According to PBEsol, Hf$_{4}$ZnO$_{2}$S (space group P-6m2) has a bulk modulus B of 166 GPa. At the optB88-vdW level, HgCd$_{3}$O$_{4}$ (space group Pmmm) (-1.5% uniaxial deformation along [010]) shows an energy difference ΔE with respect to the unstrained lattice of 1.028 meV atom⁻¹ and an axial stress under uniaxial loading (tensile positive) of -1.612 GPa.